DFT results

Compound  System  Method  Remark  Result
single Cu atom adsorbed on a pseudomorphic Al bilayer on Ru(0001)  -  r2SCAN+rVV10  the added element's arrangement is assumed  nearest-neighbour distance to Al at the saddle point for the most facile hop 2.34 Å; vertical distance above the clean surface's outermost atom at the saddle of the minimum-barrier hop 1.67 Å; adatom local spin magnetic moment, magnitude, by Hirshfeld analysis at the saddle of the minimum-barrier hop 0.00 Bohr magnetons
gaseous SiMe3(OMe)  -  PBE0-D3(BJ)  -  shortest centre–ligand Si–C bond length 1.861 Å; longest center-to-ligand Si-C distance 1.871 Å; d(Si-O), centre to ligand 1.656 Å; partial charge on the central Si from IAO population analysis 1.39 e; Bader charge of the central Si atom 2.96 e
gas-phase dissociation Ru(dmae)2 → Ru(dmae) + dmae  dmae: 2-dimethylaminoethoxo  PBE0-D3(BJ)//ωB97X-D3(BJ)  not checked against measurements; a ground state's spin is unsure  bond dissociation energy (BDE) at 0 K 4.99 eV
180° DW on (010) in o-ZrO2 (Pca21)  tetragonal pattern preserved, polar layers shifted by one half of the cell, strained -1% biaxially across the polar axis  r2SCAN+rVV10  not checked against measurements  calculated E_gap (of a single domain, on the supercell's k-mesh) 4.40 eV; calculated E_gap (with the walls, on the supercell's k-mesh) 4.36 eV; VBM shift relative to a single domain 0.05 eV; conduction band edge energy referenced to the single-domain conduction band edge 0.02 eV
fluorinated α-Al2O3(1-102), with 8.2 terminal F and 8.2 bridging F per nm²  surface Al atom (bonded to 3 F and 3 O; 1.6 Å below the surface's top heavy atom; one of 10 alike)  r2SCAN on r2SCAN+rVV10 geometries  the surface is metastable, as it has a lower form  net Bader charge of the aluminum atom in the ground state 2.53 e; Bader charge of Al with the core hole (hole charge included) 3.02 e
the aqueous oxidation of the Si-Ge bond of SiHF2-GeH3 (a cluster model of SiGe) by H2O2  3 further explicit waters, etchant at 1 mol/L, multistep oxidation  ωB97M-V/SMD//B3LYP-D4  this method missed its lab check; ωB97M-V's barriers for Ge and SiGe are far above those from measured etch rates  Gibbs free energy barrier at 25 °C (largest rise from the reactants or any preceding minimum) 62.1 kJ/mol; log10 of the Eyring rate constant per bond (s⁻¹) at 25 °C and 1 M etchant 1.9; log10 k_Eyring (second order, per bond, k in L mol⁻¹ s⁻¹, dilute limit, 25 °C) 1.9
single gas-phase pair of neutral K and Sc atoms  lowest-lying electronic state obtained  scalar-relativistic r2SCAN  -  highest occupied molecular orbital energy at a separation of 1.8 Å -2.52 eV; highest occupied molecular orbital energy at a separation of 2 Å -2.78 eV; highest occupied molecular orbital energy at a separation of 2.2 Å -2.93 eV; highest occupied molecular orbital energy at a separation of 2.4 Å -2.88 eV; highest occupied molecular orbital energy at a separation of 2.6 Å -2.73 eV; highest occupied molecular orbital energy at a separation of 2.8 Å -2.55 eV
bare Si(100), with buckled dimers (p(2×2))  N atom (bonded to 2 C and Zr; one of 2 alike) of intact adsorbed Zr(NMe2)4, coverage 0.85 per nm²  r2SCAN+rVV10  -  d_min(N–C) 1.45 Å; max. N-C bond distance 1.46 Å; N–Zr bond length 2.07 Å; vertical offset Δz from the highest non-H atom of the pre-adsorption surface 3.4 Å